Computed values

1. elementary step CH3CH2I* → CH3CHI* + H* on Rh(111) precovered with 1.9 cyclopentadienyl groups per nm², slab cell with a surface area of 1.57 nm²: harmonic transition-state theory on r²SCAN+rVV10//rev-vdW-DF2 (remark: the same calculation in rev-vdW-DF2 missed its lab check on clean surfaces' barriers; only an estimate, as no saddle converged; the slab's lower magnetic state isn't used; may be too fast, as any rise to the separated fragments isn't counted; a reactant or product has no intact minimum; further bonds break past the saddle) log10 of the forward rate constant in s⁻¹ (200 °C) 10.6, log10 of the forward rate constant in s⁻¹ (300 °C) 11.0, log10 of the forward rate constant in s⁻¹ (400 °C) 11.2